Formula & Case & Functional & Remark & Result \\
\hline
reaction Ni(tmeda)Cl* + AlH3Cl* → NiH(tmeda)Cl* + AlH2Cl* on Al-terminated NiAl(100) & tmeda: tetramethylethylenediamine & r2SCAN+rVV10//rev-vdW-DF2 & this method puts whole depositions too far uphill & reaction energy (each species adsorbed separately) -0.16 eV \\
*AlH2Cl → *AlHCl + *H on Ni2Al3(10-11) (Al-terminated) & - & RPBE//rev-vdW-DF2 & this method puts whole depositions too far uphill & reaction energy (each species adsorbed separately) -0.18 eV \\
the reaction TaF5* → TaF4* + F* on Si-terminated TaSi2(10-12) precovered with 15.7 Si per nm² & 1.53 nm² cell & RPBE//rev-vdW-DF2 & this method puts whole depositions too far uphill; the surface itself rearranges; the layer rearranges into a lower form than its reference; an adsorbed state may be short-lived; the layer has a lower arrangement that the search missed; the layer is metastable & reaction energy (each species adsorbed separately) -0.08 eV \\
hydroxylated rutile SnO2(110) with 4.7 on-top OH and 4.7 bridging OH per square nanometre & reaction O-Sn(tBu)(NMe2)2* + H2O → O-Sn(tBu)(NMe2)(OH)* + HNMe2 (co-reactant's ligand exchange; following O-H* + Sn(tBu)(NMe2)3 → O-Sn(tBu)(NMe2)2* + HNMe2; the grafted Sn is bonded to one O of the surface), 1.29 nm² slab cell & RPBE//r2SCAN+rVV10 & not checked against measurements; other bonds change too; sensitive to the slab's thickness & reaction energy (from the separated reactants to the separated products) -0.80 eV; reaction energy (from the separated reactants to the adsorbed products, before desorption) -0.22 eV; desorption energy of the gaseous product -0.58 eV \\
cleavage of CCHCHCHC* into CHCHCHC* and C* on Al/Cu-terminated θ-CuAl2(101) & - & rev-vdW-DF2 & not checked against measurements; the surface itself rearranges & reaction energy (each species adsorbed separately) 0.58 eV \\
the reaction Co(CH3N(CH3)CH2CHN(CH3)CH3)Cl2* → CoCl2* + CH3N(CH3)CH2CHN(CH3)CH3* on Co/Si-terminated CoSi2(110) & - & rev-vdW-DF2 & this method puts whole depositions too far uphill & reaction energy (each species adsorbed separately) -0.81 eV \\
clean Si(001)-(2×1) apart from the reaction site & reaction I* + H* → HI(g) (recombinative desorption) at facing atoms of two dimer rows (Si-I and Ge-H), 2.36 nm² slab cell & HSE06-D3(BJ)//r2SCAN+rVV10 & not checked against measurements; a state with two lone dangling bonds may have a lower, spin-polarized form & reaction energy (to the separated products) 2.40 eV \\
H-covered Si(110) with one adatom bound to each topmost Si & etch step (*Si)(*SiH)2SiH + F(g) → (*Si)(*SiH)2Si• + HF(g) (F• taking H), periodic slab with a lateral area of 1.25 nm² & RPBE//r2SCAN+rVV10 & not checked against measurements & reaction energy (from the separated reactants to the separated products) -2.62 eV; reaction energy (from the separated reactants to the adsorbed products, before desorption) -2.68 eV; desorption energy of the gaseous product 0.06 eV \\